Calculated properties

baddeleyite-type hafnium oxide, Mg$_{\mathrm{Hf}}$-V$_{\mathrm{O}}$ associate, lowest-energy structure taken separately for each charge
functional: HSE06
remark: not checked against measurements
change in formation energy at a hydrostatic volume change of -1.5% (charge -2, Fermi level at the valence band top): 12 meV
change in formation energy at a hydrostatic volume change of +1.5% (charge -2, Fermi level at the valence band top): 3 meV
change in formation energy at -2% biaxial strain in the (001) plane (charge -2, Fermi level at the valence band top): 131 meV
change in formation energy at +2% biaxial strain in the (001) plane (charge -2, Fermi level at the valence band top): -145 meV
change in formation energy at -1% strain under uniaxial stress along [100] (charge -2, Fermi level at the valence band top): 82 meV
change in formation energy at +1% strain under uniaxial stress along [100] (charge -2, Fermi level at the valence band top): -85 meV

0°-aligned MoSe$_2$/MoSe$_2$ bilayer (bottom layer AbA, top layer BcB), registry given bottom first, anions in caps
functional: rev-vdW-DF2 with spin-orbit coupling
remark: not checked against measurements
valence band maximum relative to the vacuum above (at Γ): -5.364 eV
share of the valence band maximum on layer 1 from the bottom: 47 %
share of the valence band maximum on layer 2 from the bottom: 53 %
conduction band minimum relative to the vacuum above (at 0.56 of the way from Γ to K): -4.205 eV
share of the conduction band minimum on layer 1 from the bottom: 59 %
share of the conduction band minimum on layer 2 from the bottom: 41 %